{"compound": "Cu1 S1 Te1 Y1", "space_group": "Pnma, orthorhombic", "method": "HSE06", "calculated least direct gap [eV]": 1.69, "calculated band gap with spin-orbit coupling [eV]": 1.57}
{"compound": "As1 Br1 W1", "space_group": "Pnma, orthorhombic", "method": "PBEsol", "density [g/cm³]": 8.49, "energy above competing phases [meV/atom]": 212, "states at Fermi level [per eV per atom]": 0.12}